First-principles data

Calculations on Zr5TaRu8Ga2 in P2/m (+2.4% biaxial strain in the (100) plane, other dimensions held) with PBEsol yield an electronic DOS in a window of about ±0.4 eV centered on the Fermi energy of 0.327 states/eV per atom, a strain energy E_s of 25.81 meV atom⁻¹ and a mean in-plane stress σ_∥ (positive = tensile) of 10.24 GPa.
Calculations on Sc₂Sr₃O₇ in I4/mmm, No. 139 (+1.5% (001) biaxial strain) with PBEsol yield an electronic DOS in a window of about ±0.4 eV centered on the Fermi energy of 0.909 states/eV per atom, a strain energy E_s of 4.359 meV atom⁻¹ and a mean in-plane stress σ_∥ (positive = tensile) of 3.341 GPa.